First-principles data

formula & theory & entropy change from separated reactants to the transition state on the singlet potential energy surface at 298 K and 1 bar [J/(mol K)] & ZPVE term in the enthalpy barrier for the singlet channel with respect to infinitely separated reactants [kJ/mol] \\
\hline
reaction of gaseous SiH$_2$(CH$_3$)(N(CH$_3$)$_2$) with SiH$_4$ to give SiH$_3$N(CH$_3$)$_2$ and SiH$_3$CH$_3$ & ωB97X-D3(BJ) & -167.8 & 14.5 \\